Simulation summary

* low-density amorphous InGaZnO4 (5.53 g/cm³), Zn atom (bonded to 4 O at 1.91 to 2.05 Å), pristine, quenched model 1: LAK on r²SCAN geometries (remark: such values missed their lab check; a learned potential made the glass) ⁶⁷Zn quadrupole coupling constant (C_Q) 17.5 MHz